Simulation summary

OFR2 predicts that orthorhombic Ti3TaCo4Al4 (space group Pmm2) (+1% biaxial strain in the (001) plane, other dimensions held) has a N(E) within ~0.4 eV of EF of 1.014 states/eV per atom.
r2SCAN+rVV10 predicts that trigonal NbMo3SSe7 (space group P3m1) has a N(E) within ~0.4 eV of EF of 0.218 states/eV per atom.
DFT (r2SCAN) predicts that cubic SnSiC4As8 (space group P-43m) has a heat of formation of 1.64 eV per atom.
r2SCAN+D3(BJ) gives K2SI3Br3 (space group Fmm2) (+2.4% biaxial strain in the (001) plane, other dimensions held) a conduction-band effective mass of 0.35 m₀.
WC predicts that cubic BaO (space group Pm-3m) (on the lattice of SrO) has a harmonic mean of the directional hole effective masses of 0.812 m₀.
DFT (LDA) gives TiMnRh2 (space group P4/mmm) (remark: not the ground state; doubtful: it relaxed to a cell whose proportions differ from the given one's by over 8%) an atomic volume of 13.2 Å^3/atom.
DFT-PBEsol gives Nb6MnTl (space group Pm-3) a Poisson's ratio from the Hill-averaged bulk and shear moduli of 0.319, a longitudinal sound speed in the polycrystalline material of 5.454 km s⁻¹, a vt (polycrystal) of 2.810 km s⁻¹ and a ΘD (elastic) of 363.3 K.
DFT (LDA) predicts that cubic Ag3Cd (space group Pm-3m) has a N(E) within ~0.2 eV of EF of 0.260 states/eV per atom and an average band velocity magnitude at EF of 12.78 10⁵ m/s.
BEEF-vdW gives Mn2NiSn3 (space group Cmmm) a total magnetic moment per atom of 0.80 μB per atom.
DD-RSH-CAM gives K2I3Br (space group C2/m) a calculated VBM–CBM gap of 4.19 eV.
DFT (r2SCAN) predicts that triclinic K2Ag2TiS4 (space group P1) has a heat of formation of -1.05 eV per atom.
TASK gives tetragonal SrMoS4 (space group I41/amd) a conduction-band effective mass of 0.73 m₀.